Compound; Space group; Theory; Remark; Magnetic moment per atom [μB per atom]
calcium hafnium nitride (CaHfN2); P4/nmm; r2SCAN meta-GGA; -; 0.00
Ag2KS4Sb; I222; r²SCAN+rVV10; -; 0.00
magnesium iridium boride (MgIrB); P6222; r2SCAN meta-GGA; -; 0.00
iron telluride (Fe3Te4); C2/m; r2SCAN meta-GGA; the magnetic order is undecided; 0.00
Bi3SiZr5; P63/mcm; r2SCAN meta-GGA; -; 0.00
CaGe2O5; P-1; HSE06 hybrid DFT; -; 0.00
cesium barium oxide (CsBa8O8); Cmmm; r²SCAN+rVV10; -; 0.00
Sc-Zr-Ru-Cu compound ScZrRuCu; P4/nmm; r2SCAN meta-GGA; -; 0.00
Cu15RhB16Se16S16; P1; r²SCANh; -; 0.03
Th-Pt compound ThPt3; P63/mmc; DFT (PBEsol); -; 0.00
Hf3SSb; P4/nmm; r²SCAN+D4; -; 0.00
sodium yttrium sulfide (NaY2S3); P-3m1; DFT (PBEsol); -; 0.00
Nd-Ni-In compound Nd2Ni2In; P4/mbm; r2SCAN meta-GGA; 4f moments left out; 0.00
ordered W3Ge0.5Si0.5; P4mm; r2SCAN meta-GGA; -; 0.00
KSbS2; C2/c; DFT (PBEsol); -; 0.00
As2GaNa3Sr2Te2; Ibam; r²SCAN+rVV10; -; 0.00
tantalum tungsten boride (TaWB2); Amm2; r2SCAN meta-GGA; -; 0.00
Ta14AuS2; I4/mmm; r2SCAN meta-GGA; -; 0.00
Li7Ho8CuO16; Pm; r2SCAN meta-GGA; 4f moments left out; 0.00
Ba2Fe2GeO7; P212121; r²SCAN+U; -; 0.00
Ba2Ca2Cu2Ga2O6SeS; Pmma; r2SCAN meta-GGA; -; 0.00
iron cobalt arsenide (FeCo4As4); I4/m; r2SCAN meta-GGA; -; 0.89
Ag23Br8ClS8; Pm; r²SCANh; -; 0.00
K3LiCaCl6; R-3c; r²SCAN+rVV10; -; 0.00
tantalum tungsten carbide (Ta4W3C6); R3; r2SCAN meta-GGA; -; 0.00
B2BiKO6; R-3; HSE06+D3; -; 0.00
AsFe2NiTe2; P21/m; r2SCAN meta-GGA; -; 0.00
CsMgScSe3; Cmcm; r²SCAN+rVV10; -; 0.00
Rh-Zn-Al compound RhZnAl2; I4/mmm; r2SCAN meta-GGA; -; 0.00
perovskite CaO3Rh; -; r2SCAN meta-GGA; -; 0.20
cesium cobalt antimonide (Cs2Co3Sb3); P63/mcm; r²SCAN+rVV10; -; 0.00
AuGaTe2; I-42d; r²SCAN+rVV10; -; 0.00